DFT results

When an isolated sheet of Hf3SeS4Te is calculated with DFT (LDA) (remark: doubtful: it includes the strain energy of another functional's geometry), the mixing energy relative to isostructural Hf3Se5Te and Hf3S5Te sheets is -1.570 meV atom⁻¹.